Simulation summary

| Crystal | Space group | System | Functional | Valence band maximum below the vacuum level [eV] |
|---|---|---|---|---|
| Al3AsP2(100) surface | I-4m2 | 3.9 Å thick layer | r2SCAN+D3(BJ) | 6.1 |
| ordered Ge0.5Si0.5O2(100) surface | Pmn21 | 5.6 Å thick layer | DFT-LDA | 8.4 |